{"formula": "K2NiF4-type Sr2CrO4", "xc": "r²SCAN", "density of states within about 0.2 eV of the Fermi energy [states/eV per atom]": 0.417, "spin polarization near E_F [%]": 100, "largest single-site spin moment (m_max) [μB]": 1.993}
{"formula": "tetragonal EuSrTi2O6", "sg": "I-42m", "case": "under biaxial strain of -0.75% in the (001) plane", "xc": "GGA-PBEsol", "density of states within about 0.2 eV of the Fermi energy [states/eV per atom]": 1.051, "spin polarization near E_F [%]": 86.72, "largest single-site spin moment (m_max) [μB]": 6.425, "E_strain [meV atom⁻¹]": 1.504, "mean biaxial stress (tension positive) [GPa]": -2.511}
{"formula": "tetragonal FeAlGe", "sg": "I4mm", "xc": "TPSS", "density of states within about 0.2 eV of the Fermi energy [states/eV per atom]": 0.214, "avg. Fermi velocity v_F [10⁵ m/s]": 4.998, "spin polarization near E_F [%]": 94.75, "largest single-site spin moment (m_max) [μB]": 1.141}
{"formula": "orthorhombic U2TlSe6", "sg": "Immm", "case": "under biaxial strain of +3.6% in the (001) plane", "xc": "LDA", "density of states within about 0.2 eV of the Fermi energy [states/eV per atom]": 1.831, "spin polarization near E_F [%]": 92.70, "largest single-site spin moment (m_max) [μB]": 1.704}
{"formula": "tetragonal V2Ir3Zn", "sg": "P4/mmm", "xc": "vdW-DF3-opt1", "density of states within about 0.2 eV of the Fermi energy [states/eV per atom]": 0.912}
{"formula": "tetragonal TiNi4Al5", "sg": "P4/mmm", "case": "biaxially strained by +2% in the (001) plane, cell otherwise fixed", "xc": "LDA", "density of states within about 0.2 eV of the Fermi energy [states/eV per atom]": 0.519}
{"formula": "monoclinic Sb6TeSe3", "sg": "Pm", "xc": "SCAN", "density of states within about 0.2 eV of the Fermi energy [states/eV per atom]": 0.422}
{"formula": "FeMnSe3", "sg": "P21/m", "xc": "r²SCAN", "density of states within about 0.2 eV of the Fermi energy [states/eV per atom]": 0.346, "spin polarization near E_F [%]": 63.85, "largest single-site spin moment (m_max) [μB]": 3.464}
{"formula": "K2ZrTaO6", "sg": "Fm-3m", "case": "+1.5% biaxial strain in the (001) plane", "xc": "LDA", "density of states within about 0.2 eV of the Fermi energy [states/eV per atom]": 0.514, "E_strain [meV atom⁻¹]": 7.913, "mean biaxial stress (tension positive) [GPa]": 6.112}
{"formula": "orthorhombic HfTi2Ga4", "sg": "Immm", "case": "under an applied pressure of 8 GPa", "xc": "LDA", "density of states within about 0.2 eV of the Fermi energy [states/eV per atom]": 0.442}
{"formula": "rhombohedral Nb3Ru3Ga2", "sg": "R3m", "xc": "HSE", "density of states within about 0.2 eV of the Fermi energy [states/eV per atom]": 0.480}
{"formula": "orthorhombic FeCo3Ag", "sg": "Cmcm", "case": "using the FePd3Ag cell parameters", "xc": "HSE", "density of states within about 0.2 eV of the Fermi energy [states/eV per atom]": 0.300, "spin polarization near E_F [%]": -26.00, "largest single-site spin moment (m_max) [μB]": 3.447}
{"formula": "tetragonal MgTaCo4Ga2", "sg": "P4/mmm", "xc": "LDA", "density of states within about 0.2 eV of the Fermi energy [states/eV per atom]": 0.763, "spin polarization near E_F [%]": 23.66, "largest single-site spin moment (m_max) [μB]": 0.198}
{"formula": "Y3Se4", "sg": "R-3m", "xc": "optB86b-vdW", "density of states within about 0.2 eV of the Fermi energy [states/eV per atom]": 0.276}
{"formula": "tetragonal RaCr2Bi2", "sg": "I4/mmm", "case": "under biaxial strain of +1% in the (110) plane", "xc": "EV93", "density of states within about 0.2 eV of the Fermi energy [states/eV per atom]": 0.585, "largest single-site spin moment (m_max) [μB]": 3.573}
{"formula": "trigonal Pt2Al3", "sg": "P-3m1", "case": "-1.2% strain applied along the [0001] axis", "xc": "rMS-RPBEl", "density of states within about 0.2 eV of the Fermi energy [states/eV per atom]": 0.178, "E_strain [meV atom⁻¹]": 2.012, "uniaxial stress (+ tensile, − compressive) [GPa]": -3.398}
{"formula": "orthorhombic LaZr2Sn", "sg": "Cmcm", "xc": "r²SCAN", "density of states within about 0.2 eV of the Fermi energy [states/eV per atom]": 0.920, "G_VRH [GPa]": 30.84, "Hill-averaged Young's modulus [GPa]": 80.05, "Voigt-Reuss-Hill Poisson ratio ν_VRH": 0.298, "speed of sound (longitudinal, polycrystalline) [km s⁻¹]": 4.061, "shear sound speed (polycrystalline) [km s⁻¹]": 2.179}
{"formula": "monoclinic Hf2W2C3", "sg": "C2/m", "xc": "AM05", "density of states within about 0.2 eV of the Fermi energy [states/eV per atom]": 0.408}
{"formula": "orthorhombic IrPt3Cu2Al3", "sg": "Pmm2", "xc": "r²SCAN", "density of states within about 0.2 eV of the Fermi energy [states/eV per atom]": 0.416}
{"formula": "rhombohedral V2TiZr2N5", "sg": "R3m", "xc": "GGA-PBEsol", "density of states within about 0.2 eV of the Fermi energy [states/eV per atom]": 0.504}
{"formula": "tetragonal PuIr2Si2", "sg": "P4/nmm", "case": "+0.75% strain applied along the [110] axis", "xc": "GGA-PBEsol", "remark": "not the ground state", "density of states within about 0.2 eV of the Fermi energy [states/eV per atom]": 2.127, "spin polarization near E_F [%]": 76.90, "largest single-site spin moment (m_max) [μB]": 4.765, "E_strain [meV atom⁻¹]": 0.541, "uniaxial stress (+ tensile, − compressive) [GPa]": 1.363}
{"formula": "cubic HfFe5", "sg": "F-43m", "case": "under biaxial strain of -2% in the (001) plane", "xc": "GGA-PBEsol", "density of states within about 0.2 eV of the Fermi energy [states/eV per atom]": 0.960, "spin polarization near E_F [%]": -23.17, "largest single-site spin moment (m_max) [μB]": 2.737, "MCA energy (positive for easy-axis anisotropy) [meV atom⁻¹]": 0.011, "volumetric magnetocrystalline anisotropy K_mc (positive for easy axis, negative for easy plane) [MJ/m³]": 0.141, "atomic orbital magnetic moment (most magnetic element) [μB]": 0.055}
{"formula": "Mg4AgAl3", "sg": "P4/mmm", "xc": "HSEsol+SOC", "density of states within about 0.2 eV of the Fermi energy [states/eV per atom]": 0.292}
{"formula": "RbTlZn2Bi2", "sg": "P-3m1", "xc": "WC", "density of states within about 0.2 eV of the Fermi energy [states/eV per atom]": 0.102}
{"formula": "tetragonal LaIrCoSi2", "sg": "I-4m2", "xc": "r²SCAN", "density of states within about 0.2 eV of the Fermi energy [states/eV per atom]": 0.404}
{"formula": "hexagonal InYAl", "sg": "P-62m", "case": "using the InYZn cell parameters", "xc": "mBEEF", "density of states within about 0.2 eV of the Fermi energy [states/eV per atom]": 0.538}
{"formula": "rhombohedral Ga2B3NSb4", "sg": "R3m", "xc": "HSE", "density of states within about 0.2 eV of the Fermi energy [states/eV per atom]": 0.223}
{"formula": "monoclinic NbSn2Se2S4", "sg": "C2/m", "xc": "LDA", "density of states within about 0.2 eV of the Fermi energy [states/eV per atom]": 0.275}
{"formula": "tetragonal YLuBi2", "sg": "P4/mmm", "case": "using the YUBi2 cell parameters", "xc": "LDA", "density of states within about 0.2 eV of the Fermi energy [states/eV per atom]": 0.141}
{"formula": "monoclinic Zr2CoGe", "sg": "P21/m", "case": "under biaxial strain of +1% in the (010) plane", "xc": "GGA-PBEsol", "density of states within about 0.2 eV of the Fermi energy [states/eV per atom]": 0.943, "E_strain [meV atom⁻¹]": 1.758, "mean biaxial stress (tension positive) [GPa]": 1.625}
{"formula": "cubic NiTaF6", "sg": "Fm-3m", "xc": "LDA", "density of states within about 0.2 eV of the Fermi energy [states/eV per atom]": 0.738, "spin polarization near E_F [%]": -81.32, "largest single-site spin moment (m_max) [μB]": 1.026}
{"formula": "cubic MnAu3", "sg": "Pm-3m", "xc": "WC", "remark": "not the ground state", "density of states within about 0.2 eV of the Fermi energy [states/eV per atom]": 0.561, "avg. Fermi velocity v_F [10⁵ m/s]": 5.798, "spin polarization near E_F [%]": -43.91, "largest single-site spin moment (m_max) [μB]": 3.985}